First-principles data

B20 RuGe | SevenNet-0 (machine-learned potential) (remark: without LO-TO splitting) | maximum zone-center phonon frequency (no LO-TO splitting): 222 cm⁻¹
NaLa2C3O9F (No. 187) | r²SCAN (remark: without LO-TO splitting) | maximum zone-center phonon frequency (no LO-TO splitting): 1489 cm⁻¹
Sc4BiAs2Te (Cmmm) | GGA-PBEsol | formation energy from the elements: -1.12 eV per atom
ZrCr2Mn (F-43m), on the lattice of TiCr2Mn | AM05 | magnetic moment per atom: 0.00 μ_B/atom
ordered W0.5Mo0.5 (No. 11) | r²SCAN | DOS near EF (about ±0.4 eV): 0.515 states/eV per atom
Cd4MgHgSe5Te (No. 8) | PET-OMat-S (machine-learned potential) | formation energy from the elements: -0.61 eV per atom
TaSe2 (No. 166), under uniaxial strain of -2.25% in the [11-20] direction, other dimensions fixed | rVV10 | minimum optical phonon frequency ω_min at the Γ point (imaginary modes negative): 140.2 cm⁻¹
Ba2CaSbBr2Cl (P4/mmm), on the lattice of Sr2CaSbBr2Cl | rev-vdW-DF2 (remark: without LO-TO splitting) | maximum zone-center phonon frequency (no LO-TO splitting): 191 cm⁻¹
MgSc3Cu2 (No. 123) | HISS+SOC | DOS near EF (about ±0.2 eV): 0.464 states/eV per atom
TlCdRhCl6 (No. 149), ε_biax = +0.5% in the (10-10) plane | PET-OMAD-S (machine-learned potential) | minimum optical phonon frequency ω_min at the Γ point (imaginary modes negative): 24.12 cm⁻¹
ordered GaP0.75As0.25 (No. 215), at the lattice parameters of Ga4P3Sb | HSE | calculated electronic band gap: 1.83 eV [observed: GaP0.75As0.25 (alloy, F-43m): band gap 2.12 eV (300 K, indirect, single-crystal epitaxial film, optical measurement)]
ordered SrNi2Si1.5Ge0.5 (No. 38) | r²SCAN+rVV10 | formation energy from the elements: -0.57 eV per atom
Ti2MoSn (No. 123) | optB86b-vdW | calculated electronic band gap: 0.00 eV
Cs2AuGaH6 (No. 8) | r²SCAN | formation energy from the elements: -0.28 eV per atom
HgMoN2 (No. 186) | HSE | DOS near EF (about ±0.2 eV): 0.141 states/eV per atom
Sc3IrRuTl (No. 139) | GGA-PBEsol | K0: 118 GPa
NaKSe (R-3m) | HSE | formation energy from the elements: -0.74 eV per atom
GaAl3BAs5 (No. 160), ε_biax = -1.5% in the (0001) plane | r²SCAN | E_strained − E_unstrained: 5.331 meV/atom | ⟨σ∥⟩ (tension positive): -2.760 GPa
In3Ga3SSe5 (No. 8) | LDA | CBM effective mass: 0.10 m0
NaLaTe2 (No. 166) | optB88-vdW (remark: without LO-TO splitting) | maximum zone-center phonon frequency (no LO-TO splitting): 166 cm⁻¹
Zr2AuCu (No. 123) | PET-OMat-S (machine-learned potential) (remark: doubtful: it relaxed to a cell whose proportions differ from the given one's by over 8%) | K0: 119 GPa
Li2PbGeS4 (No. 121), uniaxially strained by -2.4% along [001] | r²SCAN | mean strain normal to the load axis: 0.729 %
MoWO6 (P-1) | r²SCAN | low-frequency dielectric constant: 27.1
CuTe (No. 136) | HSE | minimum optical phonon frequency ω_min at the Γ point (imaginary modes negative): 22.39 cm⁻¹